Calculated properties

RbV4S8 [C2/m] was studied in r2SCAN, where its atomic volume equals 24.6 Å3/atom.
Cl5MgRbZn [C2/c] was studied in r2SCAN+rVV10, where its atomic volume equals 25.9 Å3/atom.
Within r2SCAN, CuNi3Sr3 [Cmcm] is found to have an atomic volume of 21.9 Å3/atom.
AgSi2SrZn [I-4m2] was studied in r2SCAN, where its atomic volume equals 19.6 Å3/atom.
Co9TiVW [R3m] was studied in r2SCAN, where its atomic volume equals 11.2 Å3/atom.
Within r2SCAN, CaPtSn4 [P21/m] is found to have an atomic volume of 24.9 Å3/atom.
CsK2O2Pt [Pnnm] was studied in r2SCAN+rVV10, where its atomic volume equals 23.6 Å3/atom.
Within r2SCAN, CrFeNb [Amm2] is found to have an atomic volume of 13.7 Å3/atom.